Computed values

We ran HSE06//r2SCAN+rVV10 on pristine Cu2O(111) after adsorption of 2.4 HBr/nm² (surface area of 1.24 nm² per cell) (remark: a rebuilt layer, which a real surface needn't reach) and found that its valence band edge of the top half of the slab, referenced to the vacuum level is -5.92 eV and its conduction band edge of the slab's upper half on the absolute (vacuum) scale is -5.45 eV. We ran harmonic transition-state theory on rev-vdW-DF2 on the reaction H2O* + F* → HF* + OH* on Rh(111) precovered with 11.9 F per nm² (1.01 nm² cell) (remark: this method missed its lab check on clean surfaces' barriers; the barrier may be too low, as DFT didn't follow the whole path) and found that its lg(k_f/s⁻¹) at 200 °C, site-normalised, unit coverages is 4.8, its lg(k_f/s⁻¹) at 300 °C, site-normalised, unit coverages is 6.2 and its lg(k_f/s⁻¹) at 400 °C, site-normalised, unit coverages is 7.2.